compound & symmetry & system & experimental value & functional & remark & result \\
\hline
InPO4 & I41/amd & - & InPO4 (orthorhombic, Cmcm): band gap = 4.5 eV & r2SCAN+rVV10 & - & calculated maximum gap around the Fermi energy 4.045 eV; calculated occupied-unoccupied gap 4.045 eV \\
orthorhombic Ga$_{2}$InSc$_{3}$N$_{6}$ & Amm2, No. 38 & neutral In on the Sc site (site 3 of 3), 24-atom host supercell & - & HSE & - & calculated maximum gap around the Fermi energy 1.956 eV; calculated occupied-unoccupied gap 1.956 eV \\
YCu2As2 & P-3m1 & (11-20) surface, 8.1 Å film & - & N12 & doubtful: it includes the strain energy of another functional's geometry & surface formation energy 0.85 J m-2 \\
ZrTaMo2S8 & P-6m2 & - & - & GFN1-xTB (tight binding) & doubtful: it relaxed to a cell whose proportions differ from the given one's by over 8% & near-Fermi-level density of states (DOS, window half-width ≈ 0.4 eV) 0.319 states/eV per atom \\
rhombohedral TlLaSSe(11-20) surface & R3m, No. 160 & film thickness 10.7 Å & - & N12-SX & - & electron affinity (EA) 2.17 eV \\
tetragonal V$_{3}$P & I-4, No. 82 & neutral H interstitial defect, supercell size: 32 atoms, reference: pure elements & - & HSE & doubtful: it includes the strain energy of another functional's geometry & formation energy E$_{f}$ -0.28 eV \\
BaAg2Zn2 & I4/mmm & Li substituting for Zn, 1 in 10 & - & r2SCAN+D3(BJ) & - & energy of substitution 0.10 eV \\
tetragonal YTe$_{2}$ & P4/nmm, No. 129 & neutral Te vacancy (5-fold site), supercell of 24 atoms, under yttrium-rich conditions & - & r²SCAN & - & formation energy E$_{f}$ 1.44 eV \\
tetragonal CaRbCl$_{3}$ & P4/mbm, No. 127 & - & - & HSE & - & calculated E$_{g}$^dir 6.670 eV \\
rhombohedral Al$_{7}$As$_{3}$Sb$_{4}$ & R3m, No. 160 & neutral Sb on the As site (site 3 of 3), 42-atom host supercell & - & HSE03 & - & calculated maximum gap around the Fermi energy 1.058 eV; calculated occupied-unoccupied gap 1.058 eV \\
triclinic Ga$_{2}$In$_{4}$PAs$_{5}$ & P1, No. 1 & neutral interstitial As, supercell size: 36 atoms, reference: pure elements & - & HSE & doubtful: it includes the strain energy of another functional's geometry & formation energy E$_{f}$ 2.98 eV \\
CaLaPTe & R3m & neutral La vacancy, 28-atom cell & - & HSE & doubtful: differences from other cells or methods may come from unequal k-meshes, smearings or other settings & maximum spin magnetic moment on a single atom 0.595 Bohr magnetons \\